DFT results

* TaCoRe (P3m1): MACE-MPA-0 (machine-learned potential) formation energy per atom 0.07 eV/atom
* ZnMgPI (P3m1, trigonal), under biaxial strain of +1.6% in the (0001) plane: DFT (PBE) lowest ω_opt(Γ) (< 0 if imaginary) 46.13 cm⁻¹
* ZrN (P6_3/mmc, hexagonal): DFT (LDA) (remark: doubtful) average Fermi velocity 4.740 10⁵ m/s
* AsI3 (R-3, rhombohedral), -1% [1-100] uniaxial strain: rev-vdW-DF2 strain energy E_s 0.406 meV atom⁻¹, axial stress under uniaxial loading (tensile positive) -0.326 GPa
* Pt4SiGe3 (Pm, monoclinic), +3% (100) biaxial strain, out-of-plane dimension fixed: LDA+SOC calculated band gap E_g 0.00 eV
* YbC6 (P6_3/mmc, hexagonal), under biaxial strain of -2.25% in the (0001) plane: PET-OMat-S (machine-learned potential) cell volume per atom 9.7 Å³ per atom
* ZrHfSe3Te (P3m1, trigonal): rev-vdW-DF2 formation energy per atom -1.22 eV/atom
* GaIn3P4 (P3m1, trigonal): DFT (PBEsol) formation energy per atom -0.22 eV/atom